## α-cristobalite SiO2(101) surface with 4.9 single silanol groups per nm², band of the bend of OH bonded to Si (mixed with the Si-O stretch of OH bonded to Si; the lower in wavenumber of 2 such; one mode per cell) at the reacting site before the step O-HfCl3* + NH3 → O-HfCl2(NH2)* + HCl (earlier: HfCl4 binds at O-H and loses Cl as HCl), simulation cell of 1.6 nm²
r2SCAN+rVV10 results
remark: not checked against measurements
infrared intensity (per cell, field normal to the surface): 98 km/mol

## H/Si(001)-(2×1) (fully covered apart from the reacting sites), band of the bend of GeH bonded to Ge and two Si (2 modes per cell) at the reacting site after the step SiH4(g) → SiH3* + H* (at the two atoms of one dimer (bare Ge and bare Ge)), simulation cell of 2.4 nm²
rev-vdW-DF2 results
remark: not checked against measurements; the product may have lower forms
infrared intensity (per cell, field normal to the surface): 0.5 km/mol

## clean Ir(111), band of the up-and-down vibration of H bonded to three Ir (one mode per cell) at the reacting site before the step NMe2* + H* → HNMe2 (earlier: HNMe2 dissociates at a bond to H), simulation cell of 1.0 nm²
rev-vdW-DF2 results
remark: not checked against measurements
infrared intensity (per cell, field normal to the surface): 0.1 km/mol

## clean Ru(0001), band of the symmetric Ru-Si stretch of SiH bonded to three Ru (one mode per cell) at the reacting site after the step SiH3* → SiH2* + H* (earlier: SiH4 dissociates at its bond to H), simulation cell of 1.0 nm²
GGA-PBEsol results
remark: not checked against measurements; other bonds also changed, which the equation doesn't show; the product may have lower forms
infrared intensity (per cell, field normal to the surface): 2.8 km/mol

## otherwise H-terminated Ge(110), band of the bend of SiH bonded to Ge (one mode per cell) at the reacting site after the step SiH3* → SiH* + H2(g) (at two bonded surface atoms (Ge-SiH3 and Ge-H)), simulation cell of 1.4 nm²
r2SCAN+rVV10 results
remark: not checked against measurements; the product may have lower forms
infrared intensity (per cell, field normal to the surface): 0.2 km/mol

## AlN(0001) covered by 3/4 ML OH + 1/4 ML H2O at Al atop sites, band of the O-H stretch of OH bonded to Al (one mode per cell), simulation cell of 1.0 nm²
GGA-PBEsol results
remark: not checked against measurements; the slab has an unscreened polarization field
infrared intensity (per cell, field normal to the surface): 7.9 km/mol

## NH2/H-terminated GaN(10-10) (one NH2 on each surface Ga, one H on each surface N), band of the Ga-N stretch of NH2 bonded to Ga (2 modes per cell) at the reacting site after the step N-H* + HfCl4 → N-HfCl3* + HCl, simulation cell of 1.0 nm²
GGA-PBEsol results
remark: not checked against measurements; the product may have lower forms
infrared intensity (per cell, field normal to the surface): 14 km/mol

## hydroxylated α-Al2O3(0001), with 15.3 bridging OH per nm², band of the symmetric C-H stretch of CH2 bonded to C and Zn (one mode per cell) at the reacting site after the step O-SiMe3* + ZnEt2 → O-ZnEt* + SiMe3Et (earlier: SiMe3(NMe2) binds at O-H and loses NMe2 as HNMe2), 1.4 nm² cell
GGA-PBEsol results
remark: not checked against measurements; another conformer than in r2SCAN+rVV10; the product may have lower forms
infrared intensity (per cell, field normal to the surface): 5.5 km/mol

## a-InGaZnO4 with 6.9 surface OH sites per nm², band of the O-H stretch of hydrogen-bonded OH bonded to Ga and In (one mode per cell) at the reacting site after the step O-H* + HfCl4 → O-HfCl3* + HCl, simulation cell of 1.2 nm²
rev-vdW-DF2 results
remark: not checked against measurements; one small patch, and a learned potential made the glass; the product may have lower forms
infrared intensity (per cell, field normal to the surface): 15 km/mol

## β-Si3N4(0001) with 6.0 NH2 and 6.0 NH per nm², band of the antisymmetric N-H stretch of NH2 bonded to Hf (the lower in wavenumber of 2 such; one mode per cell) at the reacting site after the step N-H* + N-Hf(NH2)3* → (N)2Hf(NH2)2* + NH3 (earlier: HfCl4 binds at N-H and loses Cl as HCl, then NH3 replaces the grafted group's Cl with NH2, releasing HCl (three times)), 1.5 nm² cell
GGA-PBEsol results
remark: not checked against measurements; the product may have lower forms
infrared intensity (per cell, field normal to the surface): 0.0 km/mol

## clean Mo(110), band of the scissor of NH2 bonded to Mo and N (one mode per cell) at the reacting site after the step N2H4 → NHNH2* + H* (N2H4 dissociates at a bond to H), simulation cell of 1.1 nm²
r2SCAN+rVV10 results
remark: not checked against measurements; the product may have lower forms
infrared intensity (per cell, field normal to the surface): 21 km/mol

## hydroxylated (-111)-oriented monoclinic HfO2 surface with 2.3 × 10¹⁴ terminal and 2.3 × 10¹⁴ bridging OH per cm², band of the bend of OH bonded to two Hf (the 3rd highest in wavenumber of 3 such; one mode per cell) at the reacting site after the step O-H* + HfCl4 → O-HfCl3* + HCl, simulation cell of 1.3 nm²
GGA-PBEsol results
remark: not checked against measurements; the product may have lower forms
infrared intensity (per cell, field normal to the surface): 67 km/mol

## Si0.5Ge0.5(100) with each dimer bearing OH at its Si end and H at its Ge end, on alternating sides from dimer to dimer along the row, band of the antisymmetric Si-C stretch of CH3 bonded to Si (mixed with the rock of CH3 bonded to Si; 2 modes per cell) at the reacting site after the step O-H* + SiMe3(NMe2) → O-SiMe3* + HNMe2, simulation cell of 1.2 nm²
rev-vdW-DF2 results
remark: not checked against measurements; one random arrangement of the alloy; the product may have lower forms
infrared intensity (per cell, field normal to the surface): 0.5 km/mol

## bare Cu(111), band of the antisymmetric Mo-Cl stretch of Cl bonded to Cu and Mo (one mode per cell) at the reacting site after the step MoO2Cl2 → MoOCl2* + O*, 0.9 nm² cell
r2SCAN+rVV10 results
remark: not checked against measurements; the product may have lower forms
infrared intensity (per cell, field normal to the surface): 0.0 km/mol

## OH/H-terminated GaAs(110) (one OH on each surface Ga, one H on each surface As), band of the bend of OH bonded to Ga (the higher in wavenumber of 2 such; one mode per cell) at the reacting site after the step O-H* + SiMe3(NMe2) → O-SiMe3* + HNMe2, simulation cell of 1.4 nm²
rev-vdW-DF2 results
remark: not checked against measurements; the product may have lower forms
infrared intensity (per cell, field normal to the surface): 0.3 km/mol